Formula  Space group  System  Method  Average volume per atom [Å^3/atom]
hexagonal RbY₂AgS₄  P-6m2, hexagonal  -  GGA-PBEsol  24
rhombohedral InAl₄SbAs₄  R3m, rhombohedral  -  GGA-PBEsol  25
monoclinic In₃GaP₃As  Pm, monoclinic  -  HSE  25
tetragonal MoSbBi  I4/mmm, tetragonal  under 4 GPa  HSE06+D3(BJ)  22